Cl₂FrK in R-3m, no. 166 by PBEsol+SOC -> elastic stiffness constant C33 24.11 GPa, elastic stiffness constant C44 12.15 GPa, isotropic Poisson ratio (VRH) 0.292, isotropic aggregate VP 2.608 km/s, speed of sound (shear waves, polycrystal) 1.414 km/s, Debye temperature from elastic constants 141.6 K
Cr₄Ir₅V in P4/mmm, no. 123 by DFT (PBEsol) -> elastic stiffness constant C33 509.9 GPa, elastic stiffness constant C44 218.5 GPa, isotropic Poisson ratio (VRH) 0.264
Bi₂Hf₃P₂Ti in P3m1, no. 156 by DFT (PBEsol) -> elastic stiffness constant C33 193.1 GPa, elastic stiffness constant C44 109.0 GPa, isotropic Poisson ratio (VRH) 0.263
Y5ScAl4 in P4/mmm by DFT (PBEsol) -> elastic stiffness constant C33 74.66 GPa, elastic stiffness constant C44 66.34 GPa, isotropic Poisson ratio (VRH) 0.256, isotropic aggregate VP 5.118 km/s, speed of sound (shear waves, polycrystal) 2.929 km/s, Debye temperature from elastic constants 337.4 K
Ga₃HfZn₃ in R-3m, no. 166 by HSEsol -> elastic stiffness constant C33 166.2 GPa, elastic stiffness constant C44 40.22 GPa, isotropic Poisson ratio (VRH) 0.249, isotropic aggregate VP 4.530 km/s, speed of sound (shear waves, polycrystal) 2.617 km/s, Debye temperature from elastic constants 332.7 K
FrAlGe in P4/nmm by DFT (PBEsol) -> elastic stiffness constant C33 8.27 GPa, elastic stiffness constant C44 10.17 GPa, isotropic Poisson ratio (VRH) 0.139, isotropic aggregate VP 2.204 km/s, speed of sound (shear waves, polycrystal) 1.427 km/s, Debye temperature from elastic constants 149.3 K
GaIn₃Rh₃ in R-3m, no. 166 by DFT (PBEsol) -> elastic stiffness constant C33 250.3 GPa, elastic stiffness constant C44 38.33 GPa, isotropic Poisson ratio (VRH) 0.368
Cu₈Ni in I4/mmm, no. 139 by DFT (PBEsol) -> elastic stiffness constant C33 222.7 GPa, elastic stiffness constant C44 104.9 GPa, isotropic Poisson ratio (VRH) 0.331, isotropic aggregate VP 5.325 km/s, speed of sound (shear waves, polycrystal) 2.678 km/s, Debye temperature from elastic constants 399.9 K
Al₅NbTi₂ in I4/mmm, no. 139 by DFT (PBEsol) -> elastic stiffness constant C33 204.2 GPa, elastic stiffness constant C44 109.9 GPa, isotropic Poisson ratio (VRH) 0.238, isotropic aggregate VP 7.361 km/s, speed of sound (shear waves, polycrystal) 4.317 km/s, Debye temperature from elastic constants 569.2 K
AgAuCl₆Cs₂ in I4/mmm, no. 139 by DFT (PBEsol) -> elastic stiffness constant C33 32.46 GPa, elastic stiffness constant C44 6.53 GPa, isotropic Poisson ratio (VRH) 0.290, isotropic aggregate VP 2.622 km/s, speed of sound (shear waves, polycrystal) 1.426 km/s, Debye temperature from elastic constants 155.2 K
RbAlPH in P63mc by DFT (PBEsol) -> elastic stiffness constant C33 56.78 GPa, elastic stiffness constant C44 25.51 GPa, isotropic Poisson ratio (VRH) 0.237, isotropic aggregate VP 5.180 km/s, speed of sound (shear waves, polycrystal) 3.042 km/s, Debye temperature from elastic constants 362.1 K
MoRh3Al2 in P4/mmm by DFT (PBEsol) -> elastic stiffness constant C33 354.4 GPa, elastic stiffness constant C44 159.6 GPa, isotropic Poisson ratio (VRH) 0.263, isotropic aggregate VP 6.681 km/s, speed of sound (shear waves, polycrystal) 3.788 km/s, Debye temperature from elastic constants 526.8 K
CuIr₃ in P4/mmm, no. 123 by DFT (PBEsol) -> elastic stiffness constant C33 386.3 GPa, elastic stiffness constant C44 192.2 GPa, isotropic Poisson ratio (VRH) 0.270
Al₂HfPd₃ in P-3m1, no. 164 by DFT (PBEsol) -> elastic stiffness constant C33 204.3 GPa, elastic stiffness constant C44 40.82 GPa, isotropic Poisson ratio (VRH) 0.400, isotropic aggregate VP 4.691 km/s, speed of sound (shear waves, polycrystal) 1.916 km/s, Debye temperature from elastic constants 259.4 K
Ga₂MoTi₃ in P4/mmm, no. 123 by DFT (PBEsol) -> elastic stiffness constant C33 199.8 GPa, elastic stiffness constant C44 64.49 GPa, isotropic Poisson ratio (VRH) 0.342, isotropic aggregate VP 5.557 km/s, speed of sound (shear waves, polycrystal) 2.724 km/s, Debye temperature from elastic constants 366.5 K
Sr3Pd7Al2 in R-3m by DFT (PBEsol) -> elastic stiffness constant C33 172.4 GPa, elastic stiffness constant C44 35.75 GPa, isotropic Poisson ratio (VRH) 0.312, isotropic aggregate VP 4.429 km/s, speed of sound (shear waves, polycrystal) 2.317 km/s, Debye temperature from elastic constants 289.3 K